{"compound": "monoclinic Co2NiP6Si3", "space_group": "C2", "system": "(010) biaxial strain, ε = +2.4%", "method": "r²SCAN", "remark": "without LO-TO splitting", "top optical phonon [cm⁻¹]": 515}
{"compound": "trigonal C2MoSi2W3", "space_group": "P3m1", "method": "PBEsol", "remark": "without LO-TO splitting", "top optical phonon [cm⁻¹]": 630}